{"compound": "TaGe", "space_group": "Pnma", "system": "(110) surface, slab: large", "method": "DFT (r2SCAN)", "E_ads(O) from r2SCAN [eV]": -0.784}
{"compound": "cubic BeNi7Si16", "space_group": "Fm-3m", "method": "DFT (r2SCAN)", "volumetric mass density [g/cm³]": 4.59, "E_compound − E_competing phases [meV/atom]": 64, "E_coh per atom [eV per atom]": 4.88, "density of states at the Fermi energy [per eV per atom]": 0.30}
{"compound": "orthorhombic CoCu2DyBa2O7", "space_group": "Pmmm", "method": "DFT (r2SCAN)", "remark": "4f moments left out", "maximum atomic magnetic moment μ_max [Bohr magnetons]": 2.01, "magnetization [T]": 0.00, "absolute DOS spin polarization at E_F [%]": 0.00, "min(E_non-FM) − E_FM [meV per magnetic atom]": -8}
{"compound": "tetragonal Ni15ZrSb4", "space_group": "P4/mmm", "method": "DFT (r2SCAN)", "atomic volume [Å³/atom]": 12.6}
{"compound": "tetragonal InAgBa2O4(102)", "space_group": "P4/mmm", "method": "DFT (r2SCAN)", "surface energy σ [J/m^2]": 0.87}
{"compound": "monoclinic Ta2Sc2C3(101)", "space_group": "C2/m", "method": "DFT (r2SCAN)", "surface energy σ [J/m^2]": 2.00}
{"compound": "trigonal K3BrCl2(21-32)", "space_group": "P-3m1", "method": "DFT (r2SCAN)", "surface energy σ [J/m^2]": 0.23}
{"compound": "elpasolite GdNaCs2Cl6", "method": "DFT (r2SCAN)", "volumetric mass density [g/cm³]": 3.47, "E_compound − E_competing phases [meV/atom]": -25, "E_coh per atom [eV per atom]": 3.88, "experiment": "density = 3.52 g/cm³"}
{"compound": "monoclinic SnAuHgCuTe3S", "space_group": "Cm", "method": "r2SCAN+rVV10", "magnetic moment [μ_B/atom]": 0.00}
{"compound": "cubic HfMg6S8(311)", "space_group": "Fm-3m", "method": "DFT (r2SCAN)", "surface energy σ [J/m^2]": 0.82}
{"compound": "hexagonal Mo2Sc3Si3", "space_group": "P63/mcm", "method": "DFT (r2SCAN)", "volumetric mass density [g/cm³]": 5.07, "E_compound − E_competing phases [meV/atom]": 21, "E_coh per atom [eV per atom]": 5.37, "density of states at the Fermi energy [per eV per atom]": 0.46}
{"compound": "cubic Ca2Ge", "space_group": "Fm-3m", "method": "DFT (r2SCAN)", "donor level depth E_C − E_D (hydrogenic model) [meV]": 26.2, "effective donor Bohr radius a_D [Å]": 17.2, "effective static dielectric constant seen by a point charge": 15.9}
{"compound": "rhombohedral Nb3TiO6(3-1-21)", "space_group": "R-3", "method": "r2SCAN+U", "surface energy σ [J/m^2]": 1.15}
{"compound": "CsTmW2O8", "space_group": "C2/c", "method": "hybrid DFT (HSE06)", "remark": "4f moments left out", "magnetic moment [μ_B/atom]": 0.00}
{"compound": "orthorhombic ZnLa3O6", "space_group": "Cmc21", "method": "DFT (r2SCAN)", "volumetric mass density [g/cm³]": 6.02, "E_compound − E_competing phases [meV/atom]": 89, "E_coh per atom [eV per atom]": 6.05}
{"compound": "rhombohedral BaTl2O2", "space_group": "R-3m", "method": "r2SCAN+rVV10", "shear modulus of elasticity [GPa]": 15, "modulus of elasticity [GPa]": 40}
{"compound": "orthorhombic Mo4W4V(131)", "space_group": "Fmmm", "method": "DFT (r2SCAN)", "surface energy σ [J/m^2]": 3.55}
{"compound": "rhombohedral Mo5Ta4Hf", "space_group": "R-3m", "method": "DFT (r2SCAN)", "weighted surface energy of the Wulff shape [J/m^2]": 2.786, "flatness of the equilibrium crystal shape": 1, "elongation of the crystal's equilibrium form": 1, "equilibrium morphology sphericity": 0.95, "E_f of a 5 nm nanoparticle [eV per atom]": 0.231}
{"compound": "LiGa(CO3)2", "space_group": "R-3", "method": "hybrid DFT (HSE06)", "calculated band gap E_g [eV]": 5.88}
{"compound": "triclinic TlRbS4(111)", "space_group": "P1", "method": "r2SCAN+rVV10", "surface energy σ [J/m^2]": 0.23}
{"compound": "Zr2Co3Ge4", "space_group": "Cmce", "system": "(111) surface", "method": "DFT (r2SCAN)", "surface energy σ [J/m^2]": 1.55}
{"compound": "BiFe7(PO4)8", "space_group": "P1", "system": "(10-1) surface", "method": "r2SCAN+U", "remark": "perhaps lowered by a distortion", "surface energy σ [J/m^2]": 0.62}
{"compound": "ScNi27Si26", "space_group": "Pm-3m", "system": "(111) surface, no spin", "method": "DFT (r2SCAN)", "remark": "perhaps lowered by a distortion", "surface energy σ [J/m^2]": 0.63}
{"compound": "Ti35Ta", "space_group": "P-6m2", "method": "DFT (r2SCAN)", "atomic volume [Å³/atom]": 17.3}